Computed values

Formula  Space group  System  Theory  Remark  Limiting margin for splitting neutral water by HSE06 at the most stable face [eV]
Ba2Sr2ZnTiSb2O12(11-26)  R-3  against: water  band alignment (HSE06, as a correction to r2SCAN+rVV10)  about 0.7 eV less on a face of like energy  1.28